ZrRu6Ga5 (Cmmm) / DFT-r2SCAN / electron occupation of the 4p subshell per gallium atom: 2.1 / EF-referenced center of mass of the occupied Ga 4p partial DOS: -3.65 eV
orthorhombic CsSmGeS4 (No. 19) / r2SCAN+rVV10 / electron occupation of the 3p subshell per sulfur atom: 4.7 / VBM-referenced center of mass of the occupied S 3p partial DOS: -1.68 eV
tetragonal La2Ir4SnSb3 (No. 115) / DFT-r2SCAN / electron occupation of the 5d subshell per lanthanum atom: 2.2 / EF-referenced center of mass of the occupied La 5d partial DOS: -2.65 eV / electron occupation of the 4f subshell per lanthanum atom: 0.2 / EF-referenced center of mass of the occupied La 4f partial DOS: -1.91 eV / electron occupation of the 5d subshell per iridium atom: 8.2 / EF-referenced center of mass of the occupied Ir 5d partial DOS: -2.97 eV
orthorhombic ScPtGa2 (No. 63) / DFT-r2SCAN / electron occupation of the 3d subshell per scandium atom: 1.8 / EF-referenced center of mass of the occupied Sc 3d partial DOS: -2.15 eV / electron occupation of the 5d subshell per platinum atom: 8.9 / EF-referenced center of mass of the occupied Pt 5d partial DOS: -3.95 eV / electron occupation of the 4s subshell per gallium atom: 1.1 / EF-referenced center of mass of the occupied Ga 4s partial DOS: -7.08 eV
orthorhombic NdRhGe2 (No. 63) / DFT-r2SCAN / electron occupation of the 5d subshell per neodymium atom: 2.1 / EF-referenced center of mass of the occupied Nd 5d partial DOS: -2.39 eV / electron occupation of the 4d subshell per rhodium atom: 8.4 / EF-referenced center of mass of the occupied Rh 4d partial DOS: -2.88 eV / electron occupation of the 4s subshell per germanium atom: 1.4 / EF-referenced center of mass of the occupied Ge 4s partial DOS: -9.02 eV
orthorhombic TmRuGe (No. 62) / DFT-r2SCAN / electron occupation of the 4p subshell per germanium atom: 2.8 / EF-referenced center of mass of the occupied Ge 4p partial DOS: -3.25 eV
orthorhombic YCoGa4 (No. 63) / DFT-r2SCAN / electron occupation of the 4p subshell per gallium atom: 2.1 / EF-referenced center of mass of the occupied Ga 4p partial DOS: -3.60 eV
Ba2AuIn4Ge3 (P-4m2) / DFT-r2SCAN / electron occupation of the 5p subshell per indium atom: 2.1 / EF-referenced center of mass of the occupied In 5p partial DOS: -3.65 eV / electron occupation of the 4s subshell per germanium atom: 1.5 / EF-referenced center of mass of the occupied Ge 4s partial DOS: -8.48 eV / electron occupation of the 4p subshell per germanium atom: 3.1 / EF-referenced center of mass of the occupied Ge 4p partial DOS: -3.03 eV
monoclinic SrCa3Pb2Te6 (No. 12) / r2SCAN+rVV10 / electron occupation of the 6s subshell per lead atom: 2.0 / VBM-referenced center of mass of the occupied Pb 6s partial DOS: -7.12 eV / electron occupation of the 6p subshell per lead atom: 1.7 / electron occupation of the 5s subshell per tellurium atom: 1.8 / VBM-referenced center of mass of the occupied Te 5s partial DOS: -10.11 eV / electron occupation of the 5p subshell per tellurium atom: 5.1
monoclinic GdV2O4 (No. 5) / r2SCAN+U / electron occupation of the 2p subshell per oxygen atom: 5.0 / VBM-referenced center of mass of the occupied O 2p partial DOS: -4.57 eV
orthorhombic KSc(SeO3)2 (No. 62) / DFT-r2SCAN / electron occupation of the 3p subshell per potassium atom: 6.0 / VBM-referenced center of mass of the occupied K 3p partial DOS: -11.34 eV / electron occupation of the 3d subshell per scandium atom: 1.2 / VBM-referenced center of mass of the occupied Sc 3d partial DOS: -3.26 eV / electron occupation of the 4p subshell per selenium atom: 2.1 / VBM-referenced center of mass of the occupied Se 4p partial DOS: -4.89 eV
V5MnRu6 (Cmmm) / DFT-r2SCAN / electron occupation of the 3d subshell per vanadium atom: 3.8 / EF-referenced center of mass of the occupied V 3d partial DOS: -2.80 eV / electron occupation of the 3d subshell per manganese atom: 5.5 / EF-referenced center of mass of the occupied Mn 3d partial DOS: -3.11 eV / electron occupation of the 4d subshell per ruthenium atom: 7.3 / EF-referenced center of mass of the occupied Ru 4d partial DOS: -3.47 eV
rhombohedral NiCo2RhO6 (No. 146) / r2SCAN+U / electron occupation of the 3d subshell per nickel atom: 8.2 / EF-referenced center of mass of the occupied Ni 3d partial DOS: -3.33 eV / electron occupation of the 3d subshell per cobalt atom: 7.1 / EF-referenced center of mass of the occupied Co 3d partial DOS: -2.87 eV / electron occupation of the 4d subshell per rhodium atom: 6.9 / EF-referenced center of mass of the occupied Rh 4d partial DOS: -3.61 eV
CoIrGe4 (P4/mmm) / DFT-r2SCAN / electron occupation of the 3d subshell per cobalt atom: 8.0 / EF-referenced center of mass of the occupied Co 3d partial DOS: -1.67 eV / electron occupation of the 5d subshell per iridium atom: 8.1 / EF-referenced center of mass of the occupied Ir 5d partial DOS: -3.16 eV / electron occupation of the 4s subshell per germanium atom: 1.4 / EF-referenced center of mass of the occupied Ge 4s partial DOS: -8.98 eV
monoclinic C14H18N4O4 (No. 14) / r2SCAN+rVV10 / electron occupation of the 2p subshell per carbon atom: 2.7 / VBM-referenced center of mass of the occupied C 2p partial DOS: -4.72 eV / electron occupation of the 1s subshell per hydrogen atom: 0.6 / VBM-referenced center of mass of the occupied H 1s partial DOS: -5.84 eV / electron occupation of the 2p subshell per oxygen atom: 4.8 / VBM-referenced center of mass of the occupied O 2p partial DOS: -2.24 eV
RuAs3O9 (P-1) / DFT-r2SCAN / electron occupation of the 4d subshell per ruthenium atom: 6.1 / VBM-referenced center of mass of the occupied Ru 4d partial DOS: -2.39 eV / electron occupation of the 4s subshell per arsenic atom: 0.6 / VBM-referenced center of mass of the occupied As 4s partial DOS: -11.31 eV / electron occupation of the 4p subshell per arsenic atom: 1.1 / VBM-referenced center of mass of the occupied As 4p partial DOS: -7.35 eV